compound & symmetry & system & method & κ$_L$ along a [W m-1 K-1] & κ$_L$ along b [W m-1 K-1] & lattice thermal conductivity along the c axis [W m-1 K-1] \\
\hline
Ca2SF2 & P-3m1 & at 600 K & r²SCAN & 2.9 & 2.9 & 3.7 \\